gas-phase reaction AlH2(EtCp) → AlH + EtCpH, EtCpH: 1-ethylcyclopentadiene by PBE0-D3(BJ) (remark: the same calculation in ωB97M-V missed its lab check on main-group barriers; the saddle lies below the separated products; a bond opens before this saddle, over an unknown barrier) → activation enthalpy at 298 K (one step) 192.8 kJ/mol, activation entropy at 298 K and 1 bar (one step) -11 J/(mol K)
F/a-SiO2 at 4.1 F atoms nm⁻², surface O atom (bonded to Si, and to C of the adsorbate; 0.9 Å below the adsorbate-free surface's top heavy atom) beside reacted acetone (inserted into a surface Si-O bond), coverage 0.69 per nm² by r2SCAN on r2SCAN+rVV10 geometries (remark: one small patch, and a learned potential made the glass; the surface is metastable, as it has a lower form; other products may be lower) → Bader charge of O (ground state) -1.41 e, Bader charge of O (with the core hole, counting its charge) -0.79 e
Cu (#225), pair of substitutional ruthenium (replacing copper) and interstitial nitrogen atoms, 108-site supercell, 3.12 Å apart, sharing 3 host neighbours, N beside 6 Cu by DFT (r2SCAN) (remark: not checked against measurements) → binding energy (positive if they attract) -0.101 eV
reaction Ni(CO)4* → Ni(CO)3* + CO* on Al/Ni-terminated NiAl(110) precovered with 5.3 CH3 per nm², 0.94 nm² cell by harmonic transition-state theory on RPBE//rev-vdW-DF2 (remark: counts from the reactant's rearranged layer; the top may be too high, as its layer is in a higher form than the reactant's; any barrier to entering the layer is left out; may be too fast, as any rise to the separated fragments isn't counted) → log10 of the reaction probability per collision from the gas (300 °C, if the layer doesn't block it) -19.5
wurtzite GaN, 180° DW, (21-30) wall plane, V_N at the wall, an IDB* with a kink every 2½ cells, whose step moves those kinks, charge +3, one defect per 87 Å² of wall by r2SCAN on r2SCAN+rVV10 geometries (remark: not checked against measurements) → barrier for the same area of wall without the defect 1.135 eV
wurtzite AlN doped with 16.7% Cr on the cation sites, stress-free, one quasi-random Al40Cr8N48 cell by r2SCAN+rVV10 (remark: the gap is narrow, which makes responses unsure) → effective polar phonon frequency (perpendicular to c) 606 cm-1, effective polar phonon frequency (along c) 572 cm-1
Ni-doped monoclinic HfO2 (P21/c) with Ni on 9.38% of cation sites and charge-compensating vacancies on 4.69% of O sites, stress-free, one quasi-random Hf29Ni3O61 cell by DFT (LDA) (remark: not checked against measurements) → energy relative to the polar Pca21 phase -32.1 meV per formula unit
aqueous cleavage of the Hf-O bond of Hf(OH)3-OSi(OH)3 (a cluster model of a silicate of Hf) by water, 3 further explicit waters, in pure water, hydrolysis by LC-ωPBE-D3(BJ)/SMD//B3LYP-D4 (remark: this method missed its lab check; the change with temperature is unreliable; the metal has fewer neighbors than in many solids, so may react far more easily than its film; the metal may hold too few waters; ωB97M-V's barriers on metals are below measured ones; forms with a further bridge, which can be much lower, were left out) → log10 of the Eyring rate per bond in s⁻¹ (80 °C, in pure water) 5.4, log10 of the Eyring rate per bond in s⁻¹ (160 °C, in pure water) 6.6
amorphous multicomponent oxide with In, Ga and Zn cations in a mole ratio of 3:1:2, Zn atom (neighbours O at 1.94, 2.03 and 2.03 Å; H at 1.65 Å; nearest metal In at 3.06 Å; 1.65 Å from the defect) at interstitial H (charge -1; as H on metal; nearest metals Zn at 1.7 Å, Zn at 1.7 Å, In at 3.0 Å, In at 3.2 Å and Ga at 3.3 Å) by HSE06 ΔSCF on r2SCAN geometries (remark: not checked against measurements; a learned potential made the glass; the structure isn't a minimum in HSE06; usually not the lowest form at this charge; includes a lasting rearrangement of the glass; without the cell's charged background, about 0.2 eV higher per unit of positive charge) → core-level Zn 2p binding-energy shift (relative to its element's mean in the defect-free film) 0.02 eV
the Σ67 (337)[1-10] symmetric tilt grain boundary in fcc Rh by DFT (r2SCAN) (remark: a lower structure may exist) → shortest Rh-Rh distance 2.46 Å
2-atom Cu cluster on the TiN(111) surface terminated with a monolayer of O substituting for the next N layer, lowest flat-lying form by r2SCAN+rVV10 (remark: an idealized termination) → shortest Cu-Cu distance within the cluster 2.29 Å, shortest distance to a surface O atom 1.87 Å, net Bader charge on the cluster 0.78 e, net Hirshfeld spin moment on the cluster 0.8 μB, adhesion energy against the free cluster frozen in this shape (positive if bound) 1.81 eV
YAl3N4 (#8), substitutional Sn impurity at the Al site (Sn_{Al}), an ordered alloy, on the 2a site with 4 N neighbours at a mean 1.96 Å by DFT (r2SCAN) (remark: this charge state isn't settled) → Bader charge of the Sn atom (defect charge +1) 1.92 e, Bader charge of the Sn atom (defect charge -1) 0.99 e
unsupported (100) nanosheet comprising 8 cationic layers of t-HfO2 (P42/nmc), indexed on a 3.6 × 3.6 × 5.2 Å cell, with 1 H2O taken up on each face per 37 Å² cell by PBEsol on r2SCAN+rVV10 geometries (remark: not checked against measurements) → energy of the crystal that it was cut from relative to the bulk monoclinic (P21/c) phase 134.8 meV per cation
monoclinic (P21/c) HfO2 with Al on 6.25% and Y on 6.25% of cation sites and compensating vacancies on 3.12% of O sites, stress-free, one quasi-random Hf28Al2Y2O62 cell by r2SCAN+rVV10 (remark: not checked against measurements) → mean optical permittivity 4.41
O-doped wurtzite Al0.75Sc0.25N with O on 6.25% of anion sites and charge-compensating vacancies on 2.08% of cation sites, stress-free, one quasi-random Al35Sc12N45O3 cell by r2SCAN+rVV10 → mean Born effective charge of O (perpendicular to c) -2.04 e, mean Born effective charge of O (along c) -2.84 e
Pbcn ZrO2 (010) slab in vacuum (4 cation layers), indexed on a 5.0 × 5.6 × 5.2 Å cell, bare by HSE06 on r2SCAN+rVV10 geometries (remark: not checked against measurements) → energy of the crystal that it was cut from relative to the bulk monoclinic (P21/c) phase 112.1 meV per cation
ZrO2, tetragonal, S.G. P42/nmc, 6.25% of cation sites occupied by Ti, clamped to the polar phase's (111) plane at 0% biaxial strain, in its own lowest orientation, one quasi-random Zr30Ti2O64 cell by DFT (LDA) (remark: the same calculation in r2SCAN+rVV10 missed its lab check) → energy relative to the polar Pca21 film 11.1 meV per formula unit
amorphous In-Zn mixed oxide with a molar In-to-Zn ratio of 1:3, Zn atom (bonded to 4 O; 3.85 Å from the defect) at interstitial H (charge -1; as a hydroxyl; nearest metals Zn at 2.3 Å, Zn at 2.4 Å, Zn at 2.5 Å, Zn at 2.7 Å and Zn at 2.9 Å) by DFT (r2SCAN) (remark: not checked against measurements; a learned potential made the glass; it may ionize in a larger cell; metals trap two of the electrons, and in HSE06 such forms are almost never as stable as charge +1; includes a lasting rearrangement of the glass; without the cell's charged background, about 0.2 eV higher per unit of positive charge; with the core hole its sign may differ) → initial-state Zn 1s binding-energy shift (relative to its element's mean in the defect-free film) -0.35 eV, initial-state Zn 1s binding-energy shift (relative to the same atom without the defect) 0.02 eV
HF-assisted hydrolysis of the Si–O bond in Si(CH3)(OH)2-OSiH3 (a low-k organosilicate cluster model) in aqueous solution, 3 further explicit waters, etchant at 1 mol/L, direct path with no adduct by ωB97M-V/SMD//B3LYP-D4 (remark: this method missed its lab check) → Gibbs energy of the reactant complex relative to the separated reactants (25 °C) 20.0 kJ/mol, Gibbs energy of the transition state relative to the separated reactants (Si-O forms, Si-O breaks and 5 H transfers, 25 °C) 96.3 kJ/mol, Gibbs energy of the product complex relative to the separated reactants (25 °C) 42.7 kJ/mol
gaseous Ge(tfac)2, tfac: trifluoroacetylacetonato by PBE0-D3(BJ) → dipole moment 0.69 D, HOMO energy -7.40 eV, calculated HOMO-LUMO gap 5.26 eV, zero-point energy 471.2 kJ/mol, standard entropy at 298 K 645 J/(mol K), harmonic wavenumber of the strongest infrared band 1693 cm-1
a free-standing (100) film of 2 cation layers cut from cubic (fluorite, Fm-3m) CeO2, bare by PBEsol on r2SCAN+rVV10 geometries (remark: not checked against measurements; it may have no barrier to the lower form; only metastable) → surface energy (mean of both faces) 1.70 J/m2, energy relative to the bulk cubic (fluorite, Fm-3m) phase 1559.2 meV per cation, magnitude of the difference between its faces' vacuum levels 0.03 eV
gaseous Mn(O2CH)2, name: bis(formato)manganese by PBE0-D3(BJ)//ωB97X-D3(BJ) (remark: not checked against measurements; a ground state's spin is unsure) → adiabatic electron affinity 0.57 eV, anion vertical detachment energy 1.69 eV
[CrF(OH)(H2O)4]+ in water, octahedral, quartet by B3LYP-D4/C-PCM with 12 explicit outer waters → mean bond length from Cr to F 1.909 Å, mean bond length from Cr to hydroxide 1.924 Å, mean bond length from Cr to water 2.031 Å, number of hydrogen bonds donated to the outer waters 8, number of hydrogen bonds accepted from the outer waters 4
bare Co(0001), reaction [C4H9S]* + MoO2Cl2 → Cl* + [C4H9S]MoO2Cl at a full inhibitor layer of butanethiol (bound by BuSH → C4H9S* + ½ H2; 6.1 per nm²), 1.47 nm² cell, gas at 10 Pa by transition-state theory on r2SCAN+rVV10 (remark: not checked against measurements; from a constrained structure, not a true saddle; the top may be a constrained point on the way into the layer; with estimated vibrations) → Arrhenius activation energy of the reaction from the adsorbed state (400 °C) 2.40 eV, log10 of the prefactor of the reaction from the adsorbed state in s⁻¹ (400 °C) 12.2, log10 of the rate constant of the reaction from the adsorbed state in s⁻¹ (400 °C) -5.8, log10 of the reverse rate constant in s⁻¹ (400 °C) 1.9, log10 of the reaction probability per collision (400 °C) -19.2
amorphous multicomponent oxide with In, Ga and Zn cations in a mole ratio of 10:1:1, In atom (bonded to 6 O; 3.80 Å from the defect) at interstitial H (charge -1; as a hydroxyl; nearest metals In at 2.4 Å, In at 2.5 Å, In at 2.6 Å, In at 2.9 Å and In at 3.1 Å) by HSE06 on r2SCAN geometries (remark: such values missed their lab check, which had only other elements; a learned potential made the glass; it may ionize in a larger cell; metals trap two of the electrons, and in HSE06 such forms are almost never as stable as charge +1) → quadrupole coupling C_Q of ¹¹⁵In -370 MHz
Gd-doped anatase TiO2 with 2 Gd substituting for Ti and 1 oxygen vacancy per 8 formula units, lowest arrangement found, stress-free, space group P1 by DFT (PBEsol) (remark: not checked against measurements; the anatase cell is probably only metastable; the anatase cell is partly reconstructed) → lowest zone-center optical phonon (23-atom cell, no LO-TO splitting) 60 cm-1, highest zone-center optical phonon (23-atom cell, no LO-TO splitting) 888 cm-1
silicon (100)-(2×1) whose dimers each hold one OH and one hydrogen, all OH on the same side of the row, after 1.7 OH per nm² are replaced by chlorine, removal of one surface atom as SiCl(g), 1.18 nm² cell by rev-vdW-DF2//r2SCAN+rVV10 (remark: not checked against measurements; an upper bound) → removal energy (at the easiest site found, with any ligands taken from the surface) 5.77 eV
bixbyite In2O3 (Ia-3), Li on In's site, charge -1, spin 1/2, on the In site with 6 O at a mean 2.19 Å, about C1 symmetry, nucleus: In with 6 O at 2.09 to 2.28 Å, 2.28 Å from the atom with the most spin by PBEsol on HSE06 geometries (remark: this charge is never the stable one; the isotropic part lacks core polarization) → isotropic ¹¹⁵In hyperfine coupling a -67.2 MHz, axial ¹¹⁵In hyperfine coupling b (A∥ = a + 2b) -1.76 MHz
N(CH3)2 on the Ni/Si-terminated (111) surface of NiSi by rev-vdW-DF2 → net Bader charge on the adsorbate -0.72 e, work function change on adsorption (one adsorbate per 1.16 nm²) -0.46 eV, highest harmonic wavenumber of the adsorbate 3005 cm-1
second transition state in the aqueous cleavage of the Si-N bond of Si(OH)3-NH2 (a cluster model of silicon nitride) by F⁻, 3 further explicit waters, etchant at 1 mol/L, associative path; at this point: H transfer by B3LYP-D4/C-PCM → Si-N distance (bond to the leaving group) 1.852 Å, magnitude of the imaginary frequency 989 cm-1
W(CO)6 on the bare p(2×2)-reconstructed Ge(100) surface with buckled dimers, coverage 0.78 per nm², intact by r2SCAN+rVV10 (remark: at best metastable, as a reacted form is lower in r2SCAN+rVV10) → shortest nonbonded distance from adsorbate O to surface Ge 3.23 Å
SiH(SiH3)2-SiH3 (solvent: water), before any attack on the bond shown by the dash by ωB97M-V/SMD//B3LYP-D4 → Si-Si Wiberg bond order (bond to the leaving group) 1, intrinsic atomic orbital charge on the central Si 0.00 e, intrinsic atomic orbital charge on the leaving Si 0.41 e, HOMO energy -9.767 eV, LUMO energy (may be a diffuse state) 1.078 eV